Simulation summary

| crystal | symmetry | case | functional | electronic DOS in a window of about ±0.4 eV centered on the Fermi energy [states/eV per atom] |
|---|---|---|---|---|
| NbRuO4 | Cmmm | neutral oxygen vacancy (next to 1 Nb and 2 Ru), periodic cell with 24 atoms | LAK | 0.447 |